Calculated properties

1. Co-site Mg at the Σ11 symmetric tilt grain boundary with (113) boundary plane and [1-10] tilt axis in fluorite CoSi2, one solute per 0.94 nm² of boundary area: r²SCAN (remark: not checked against measurements; the host has moments that may be an artifact; the fracture surfaces are metastable) free-surface minus interface segregation energy per solute atom (Rice-Wang, negative = embrittling), with the most stable site on either fracture surface -1.58 eV, solute-induced change in work of separation, with the solute at its most stable site on either fracture surface -0.27 J m-2, solute segregation energy to the free surface of CoSi2, substitutional bulk reference, most favourable site on either fracture surface (negative favours segregation) -3.91 eV
2. B substituting for Si at the (111) twin boundary in MnP-type NiSi, one solute atom per 1.14 nm²: RPBE (remark: not checked against measurements; the cut leaves faces that lie above the crystal's plain ones) free-surface minus interface segregation energy per solute atom (Rice-Wang, negative = embrittling), with the most stable site on either fracture surface -0.10 eV
3. titanium substituted for silicon at the coincidence interface between silicon-terminated CoSi2(111) and beta-Si3N4(0001), 1 solute per 0.49 nm², 4:1 surface unit cell match, twist angle 0°, Si3N4 strain -1.2% and -1.2%: RPBE (remark: the same calculation in r2SCAN missed its lab check; an idealized interface, with no sites tried inside the Si3N4; the fracture surfaces are metastable; includes a transfer of charge that parted faces wouldn't have) Rice-Wang change in work of separation per solute atom, solute on the Si3N4 fracture surface (negative if embrittling) 0.39 eV
4. N at the coincidence interface of Rh(111) with Si-terminated 3C-SiC(111), one solute atom per 0.75 nm², matched at 4:3 surface cells, rotated by 30°, SiC strained by 0.7% and 0.7%: GGA-PBEsol (remark: the same calculation in r2SCAN missed its lab check; an idealized interface, with no sites tried inside the SiC; the conductor would break within itself first; includes a transfer of charge that parted faces wouldn't have) Rice-Wang change in work of separation per solute atom, solute on the SiC fracture surface (negative if embrittling) -2.30 eV
5. Ta at the (11-24)[1-100] symmetric tilt grain boundary in hcp Ru, one solute atom per 0.65 nm²: RPBE (remark: only its sign in r2SCAN was checked against measurements) free-surface minus interface segregation energy per solute atom (Rice-Wang, negative = embrittling), with the most stable site on either fracture surface -0.02 eV
6. carbon at the coincidence-lattice interface of copper (111) with the (0001) face of β-phase Si3N4, 1 solute per 0.50 nm², 9:1 surface unit cell match, twist angle 0°, Si3N4 strain -0.3% and -0.3%: r²SCAN (remark: this method missed its lab check; an idealized interface, with no sites tried inside the Si3N4; the conductor would break within itself first; the fracture surfaces are metastable; includes a transfer of charge that parted faces wouldn't have) Rice-Wang change in work of separation per solute atom, solute on the Si3N4 fracture surface (negative if embrittling) -0.34 eV, change in work of separation per unit area, solute on the Si3N4 fracture surface -0.11 J m-2
7. Ru at the Cu(111)/Ta2N(0001) coincidence interface (trigonal Ta2N, Ta-terminated), 1 solute per 0.72 nm², 13:9 surface unit cell match, twist angle 13.9°, Ta2N strain -1.2% and -1.2%: RPBE (remark: the same calculation in r2SCAN missed its lab check; an idealized interface, with no sites tried inside the Ta2N; the conductor would break within itself first) effect of solute on work of separation, per solute atom, Rice-Wang (positive = cohesion-enhancing, negative = embrittling), Cu-side fracture surface carrying the solute 0.86 eV
8. S-for-Cu substitution at the metastable Σ5 (310)[001] STGB of θ-CuAl2, one solute per 0.91 nm² of boundary area: r²SCAN (remark: not checked against measurements) free-surface minus interface segregation energy per solute atom (Rice-Wang, negative = embrittling), with the most stable site on either fracture surface -0.76 eV, solute-induced change in work of separation, with the solute at its most stable site on either fracture surface -0.13 J m-2, solute segregation energy to the free surface of CuAl2, substitutional bulk reference, most favourable site on either fracture surface (negative favours segregation) -2.23 eV
9. interstitial O at the Σ5 (310)[001] symmetric tilt grain boundary in RhAl with the CsCl structure, one solute per 0.84 nm² of boundary area: RPBE (remark: not checked against measurements) free-surface minus interface segregation energy per solute atom (Rice-Wang, negative = embrittling), with the most stable site on either fracture surface -1.09 eV
10. Cu (fcc) sigma-9 (221)[1-10] symmetric tilt boundary containing Si, one solute per 0.77 nm² of boundary area: RPBE (remark: only its sign in r2SCAN was checked against measurements) free-surface minus interface segregation energy per solute atom (Rice-Wang, negative = embrittling), with the most stable site on either fracture surface -0.05 eV
11. interstitial H at the metastable form of the coincidence interface of tetragonal MoSi2(110) with O-terminated α-quartz SiO2(0001), 1 solute per 1.59 nm², 9:7 surface unit cell match, twist angle 19°, SiO2 strain 4.4% and 4%: r²SCAN (remark: this method missed its lab check; an idealized interface, with no sites tried inside the SiO2; the partner has distorted; the clean interface may be only metastable; the host has moments that may be an artifact; the fracture surfaces are metastable; the conductor would break within itself first; the bare oxygen-rich face may have a lower form) Rice-Wang change in work of separation per solute atom, solute on the MoSi2 fracture surface (negative if embrittling) -0.01 eV, change in work of separation per unit area, solute on the MoSi2 fracture surface 0.00 J m-2
12. sulfur atom replacing ruthenium at the Σ3 [1-10](112) symmetric tilt grain boundary in RuAl of CsCl type, one solute per 0.87 nm² of boundary area: GGA-PBEsol (remark: not checked against measurements) free-surface minus interface segregation energy per solute atom (Rice-Wang, negative = embrittling), with the most stable site on either fracture surface -3.11 eV
13. Rh (fcc) sigma-3 (112)[1-10] symmetric tilt grain boundary containing N, one solute per 0.71 nm² of boundary area: GGA-PBEsol (remark: only its sign in r2SCAN was checked against measurements) free-surface minus interface segregation energy per solute atom (Rice-Wang, negative = embrittling), with the most stable site on either fracture surface -1.68 eV
14. Si substituting for Al at the coincidence interface of Al-terminated θ-CuAl2(001) with two sheets of graphene, 1 solute per 1.08 nm², 3:20 surface-cell coincidence, twist 15°, graphene strain 3.5% and -0.4%: RPBE+D4 (remark: the same calculation in r2SCAN missed its lab check; an idealized interface, with no sites tried inside the graphene) Rice-Wang change in work of separation per solute atom, solute on the CuAl2 fracture surface (negative if embrittling) 0.00 eV
15. interfacial B at coincident Cu(111)/Ru(0001), 1 solute per 0.72 nm², 13:12 surface unit cell match, twist angle 16.1°, Ru strain -2.7% and -2.7%: RPBE (remark: the same calculation in r2SCAN missed its lab check; an idealized interface, with no sites tried inside the Ru; the conductor would break within itself first) effect of solute on work of separation, per solute atom, Rice-Wang (positive = cohesion-enhancing, negative = embrittling), Cu-side fracture surface carrying the solute 1.56 eV
16. Ru_Ni at the Σ5 (310)[001] STGB of CsCl-type NiAl, one solute per 0.78 nm² of boundary area: GGA-PBEsol (remark: not checked against measurements) free-surface minus interface segregation energy per solute atom (Rice-Wang, negative = embrittling), with the solute at its as-cleaved surface site 0.63 eV
17. copper at the sigma-3 (110) CSL twist boundary of body-centred cubic Mo, one solute per 0.84 nm² of boundary area: GGA-PBEsol (remark: only its sign in r2SCAN was checked against measurements) free-surface minus interface segregation energy per solute atom (Rice-Wang, negative = embrittling), with the most stable site on either fracture surface -0.57 eV
18. Cu at the Ir(111)/TiN(111) coincidence interface with Ti-terminated TiN, 1 solute per 1.02 nm², 16:13 surface unit cell match, twist angle 13.9°, TiN strain 0.8% and 0.8%: GGA-PBEsol (remark: the same calculation in r2SCAN missed its lab check; an idealized interface, with no sites tried inside the TiN; the conductor would break within itself first) Rice-Wang change in work of separation per solute atom, solute on the TiN fracture surface (negative if embrittling) -0.03 eV
19. P substituting for Ru at the coincidence interface of RuAl(110) with Ti-terminated TiN(111), one solute atom per 1.64 nm², matched at 13:21 surface cells, rotated by 11.3°, TiN strained by 1.7% and -1.2%: r²SCAN (remark: this method missed its lab check; an idealized interface, with no sites tried inside the TiN; a lower, rearranged form isn't counted; the conductor would break within itself first) Rice-Wang change in work of separation per solute atom, solute on the RuAl fracture surface (negative if embrittling) -1.35 eV, change in work of separation per unit area, solute on the RuAl fracture surface -0.13 J m-2
20. interstitial F at the (103)[010] symmetric tilt grain boundary in C11b WSi2, one solute per 1.00 nm² of boundary area: RPBE (remark: not checked against measurements) free-surface minus interface segregation energy per solute atom (Rice-Wang, negative = embrittling), with the most stable site on either fracture surface -5.08 eV
21. S substituting for Sc at the coincidence interface of Al3Sc(111) with two sheets of graphene, 1 solute per 0.87 nm², 3:16 surface-cell coincidence, twist 30°, graphene strain 1.8% and 1.8%: r2SCAN+rVV10 (remark: the same calculation in r2SCAN missed its lab check; an idealized interface, with no sites tried inside the graphene) Rice-Wang change in work of separation per solute atom, solute on the Al3Sc fracture surface (negative if embrittling) -0.06 eV, change in work of separation per unit area, solute on the Al3Sc fracture surface -0.01 J m-2
22. Si at the coincidence interface of Mo(110) with bcc Ta(110), one solute atom per 0.63 nm², matched at 9:8 surface cells, rotated by 19.5°, Ta strained by 1.1% and 1.1%: GGA-PBEsol (remark: the same calculation in r2SCAN missed its lab check; an idealized interface, with no sites tried inside the Ta; an atom of the conductor has entered the other material) effect of solute on work of separation, per solute atom, Rice-Wang (positive = cohesion-enhancing, negative = embrittling), Mo-side fracture surface carrying the solute -0.70 eV
23. P at the Σ7 (321)[-111] symmetric tilt grain boundary in bcc W, one solute per 0.94 nm² of boundary area: RPBE (remark: only its sign in r2SCAN was checked against measurements) free-surface minus interface segregation energy per solute atom (Rice-Wang, negative = embrittling), with the most stable site on either fracture surface -1.33 eV
24. H at the coincidence interface of Cu(111) with C-terminated 3C-SiC(-1-1-1), one solute atom per 0.72 nm², matched at 13:9 surface cells, rotated by 13.9°, SiC strained by -1.4% and -1.4%: RPBE (remark: the same calculation in r2SCAN missed its lab check; an idealized interface, with no sites tried inside the SiC; includes a transfer of charge that parted faces wouldn't have) Rice-Wang change in work of separation per solute atom, solute on the SiC fracture surface (negative if embrittling) -1.91 eV
25. P substituting for Co at the coincidence interface of Si-terminated CoSi2(111) with Si-terminated 3C-SiC(111), 1 solute per 1.10 nm², 9:13 surface unit cell match, twist angle 13.9°, SiC strain 1.5% and 1.5%: RPBE (remark: the same calculation in r2SCAN missed its lab check; an idealized interface, with no sites tried inside the SiC) Rice-Wang change in work of separation per solute atom, solute on the CoSi2 fracture surface (negative if embrittling) -1.28 eV
26. O at the coincidence interface of Cu(111) with O-terminated α-quartz SiO2(0001), one solute atom per 0.66 nm², matched at 4:1 surface cells, rotated by 0°, SiO2 strained by 2.8% and 2.8%: RPBE (remark: the same calculation in r2SCAN missed its lab check; an idealized interface, with no sites tried inside the SiO2; the conductor would break within itself first; the bare oxygen-rich face may have a lower form) effect of solute on work of separation, per solute atom, Rice-Wang (positive = cohesion-enhancing, negative = embrittling), Cu-side fracture surface carrying the solute -1.30 eV
27. ruthenium atom replacing iridium at the Σ3 [1-10](112) symmetric tilt grain boundary in IrAl of CsCl type, one solute per 0.88 nm² of boundary area: GGA-PBEsol (remark: not checked against measurements) free-surface minus interface segregation energy per solute atom (Rice-Wang, negative = embrittling), with the most stable site on either fracture surface 0.37 eV
28. B at the Σ5 (001) twist grain boundary in fcc Ir, one solute atom per 0.74 nm²: RPBE (remark: only its sign in r2SCAN was checked against measurements) free-surface minus interface segregation energy per solute atom (Rice-Wang, negative = embrittling), with the most stable site on either fracture surface -0.93 eV
29. W at the coincidence interface of Ru(0001) with β-Si3N4(0001), 1 solute per 1.58 nm², 25:3 surface unit cell match, twist angle 30°, Si3N4 strain 2.6% and 2.6%: GGA-PBEsol (remark: the same calculation in r2SCAN missed its lab check; an idealized interface, with no sites tried inside the Si3N4; includes a transfer of charge that parted faces wouldn't have) Rice-Wang change in work of separation per solute atom, solute on the Si3N4 fracture surface (negative if embrittling) 2.94 eV
30. interstitial F at the (011) twin boundary in C54 TiSi2, one solute atom per 1.13 nm², with a the shortest axis and c the longest: GGA-PBEsol (remark: not checked against measurements; the fracture surfaces are metastable) free-surface minus interface segregation energy per solute atom (Rice-Wang, negative = embrittling), with the most stable site on either fracture surface -3.61 eV
31. Ni-site S at the Σ11 symmetric tilt grain boundary with (113) boundary plane and [1-10] tilt axis in fluorite NiSi2, one solute per 0.72 nm² of boundary area: GGA-PBEsol (remark: not checked against measurements) free-surface minus interface segregation energy per solute atom (Rice-Wang, negative = embrittling), with the most stable site on either fracture surface -1.91 eV
32. B at the Rh(111)/TiN(111) coincidence interface with N-terminated TiN, 1 solute per 1.00 nm², 16:13 surface unit cell match, twist angle 13.9°, TiN strain -0.4% and -0.4%: GGA-PBEsol (remark: the same calculation in r2SCAN missed its lab check; an idealized interface, with no sites tried inside the TiN) effect of solute on work of separation, per solute atom, Rice-Wang (positive = cohesion-enhancing, negative = embrittling), Rh-side fracture surface carrying the solute -0.10 eV